Calculated properties

When N_i in hexagonal TaSi2 (tantalum disilicide) in P6_222 (lowest-energy site, N coordinated by 2 Si and 1 Ta) is calculated with r2SCAN meta-GGA, the N vibrational energy ħω (lowest of three modes, frozen host lattice) is 44 meV, the N LVM energy (middle of 3 modes, fixed host) is 90 meV and the energy of the highest of the three local vibrational modes of N in a frozen host lattice is 100 meV.

When the bound N–vacancy pair, with the vacancy on the Si site, in hexagonal Ti5Si3 (pentatitanium trisilicide) in P6_3/mcm (N adjacent to 4 Ti) is calculated with r2SCAN meta-GGA, the N vibrational energy ħω (lowest of three modes, frozen host lattice) is 22 meV, the N LVM energy (middle of 3 modes, fixed host) is 38 meV and the energy of the highest of the three local vibrational modes of N in a frozen host lattice is 49 meV.

We ran r2SCAN meta-GGA on the bound N–vacancy pair, with the vacancy on the Al site, in tetragonal NbAl3 (niobium trialuminide) in I4/mmm (lowest-energy Al site, N coordinated by 3 Al and 2 Nb) and found that its N vibrational energy ħω (lowest of three modes, frozen host lattice) is 51 meV, its N LVM energy (middle of 3 modes, fixed host) is 56 meV and its energy of the highest of the three local vibrational modes of N in a frozen host lattice is 86 meV.